According to scalar-relativistic r2SCAN, a neutral Ag atom interacting with a neutral Bi atom in vacuum (state: lowest found, ratio: interaction energy / unscreened nuclear repulsion energy) (remark: not checked against measurements; lacks spin-orbit coupling, which matters here) has a screening function at r = 1.2 Å of 0.00304, a screening function at r = 1.3 Å of 0.00213, a screening function at r = 1.4 Å of 0.00148, a screening function at r = 1.5 Å of 0.00102, a screening function at r = 1.6 Å of 0.000687 and a screening function at r = 1.8 Å of 0.000289.
At the scalar-relativistic r2SCAN level, a neutral Mo atom interacting with a neutral Pb atom in vacuum (state: lowest found, ratio: interaction energy / unscreened nuclear repulsion energy) (remark: not checked against measurements; lacks spin-orbit coupling, which matters here) shows a screening function at r = 1.1 Å of 0.00425, a screening function at r = 1.2 Å of 0.00309, a screening function at r = 1.3 Å of 0.00226, a screening function at r = 1.4 Å of 0.00165, a screening function at r = 1.5 Å of 0.00119 and a screening function at r = 1.6 Å of 0.000842.
According to scalar-relativistic r2SCAN, a neutral He atom interacting with a neutral Ag atom in vacuum (state: lowest found, ratio: interaction energy / unscreened nuclear repulsion energy) (remark: not checked against measurements) has a screening function at r = 0.07 Å of 0.568, a screening function at r = 0.1 Å of 0.471, a screening function at r = 0.125 Å of 0.406, a screening function at r = 0.15 Å of 0.353, a screening function at r = 0.2 Å of 0.278 and a screening function at r = 0.25 Å of 0.226.
According to scalar-relativistic r2SCAN, a neutral Li atom interacting with a neutral Pb atom in vacuum (state: lowest found, ratio: interaction energy / unscreened nuclear repulsion energy) (remark: not checked against measurements; lacks spin-orbit coupling, which matters here) has a screening function at r = 2.2 Å of -0.000704.